Simulation summary

rutile titanium dioxide (space group P42/mnm), technetium-for-titanium substitution, charge +2, spin 1/2, about C2 symmetry, nucleus: Ti with 6 O at 1.87 to 2.04 Å, 3.04 Å from the atom with the most spin, mean of 2 alike / HSE06 (remark: not checked against measurements) / quadrupole coupling constant eQV_zz/h for titanium-47 -16.8 MHz / η 0.31